Task: estimate the rev-vdW-DF2 result for the CF3C(O)CC(CF3)O adsorbate on Rh(100).
Answer: nearest-neighbour O_ads–Rh_surf distance 2.09 Å, nearest-neighbour C_ads–Rh_surf distance 2.01 Å, O–C bond length in the adsorbate 1.35 Å, d_max(C-C) within the adsorbate 1.53 Å and C–F bond length in the adsorbate 1.35 Å